Calculated properties

| Crystal | Symmetry | System | Theory | Remark | Result |
|---|---|---|---|---|---|
| SrNb2O4 | Pmmn | - | HSE06 | - | theoretical band gap Eg 1.86 eV |
| rhombohedral YCu5S4 | No. 160 | - | r2SCAN | - | magnetic moment per atom 0.00 μB per atom |
| orthorhombic Nd2O2(CO3) | No. 63 | - | HSE06 | 4f levels left out | theoretical min. direct gap 5.54 eV |
| monoclinic Ca2Eu(BO3)2 | No. 15 | - | r2SCAN | the magnetic order is undecided | magnetic moment per atom 0.64 μB per atom |
| rhombohedral CsNi2SiO3(AsO4) | No. 148 | - | HSE06 | - | magnetic moment per atom 0.00 μB per atom |
| orthorhombic Y2ThSiON4 | No. 42 | - | r2SCAN | - | magnetic moment per atom 0.00 μB per atom |
| CsPd4TeSe | Amm2 | - | r2SCAN | - | crystal density 7.58 g/cm^3; energy relative to competing phases 48 meV atom⁻¹; cohesive energy Ec 3.62 eV per atom; total density of states (TDOS) at EF 0.56 per eV per atom |
| tetragonal TaMnSb | No. 129 | - | r2SCAN | - | E_f -0.16 eV per atom |
| hexagonal SrBe3O4(10-11) | No. 182 | - | r2SCAN | - | surface energy σ 1.32 J/m² |
| orthorhombic CoPSe | No. 61 | - | r2SCAN | - | magnetic moment per atom 0.00 μB per atom |
| zircon LuVO4 | - | - | r2SCAN | - | magnetic moment per atom 0.00 μB per atom |
| triclinic Mn4(OH)9F7·H2O | No. 1 | - | r2SCAN+rVV10 | - | volume 9.4 A^3/atom |
| Ti3O | P6/mmm | (10-10) surface | r2SCAN | - | WF 4.06 eV |
| orthorhombic MoGaB(010) | No. 63 | - | r2SCAN | - | WF 3.95 eV |
| Ag11Sb | C2/m | - | r2SCAN | - | E_f 0.03 eV per atom |
| orthorhombic Be2Al3As3Te2(100) | No. 44 | - | RPBE | on (100), N next to Al, H to As | RPBE energy barrier for NH3 dissociation from the molecularly adsorbed state 0.85 eV; RPBE transition-state energy for NH3 dissociation -0.3 eV; final-state energy EFS for NH3 dissociation (adjacent fragments, RPBE) -0.71 eV |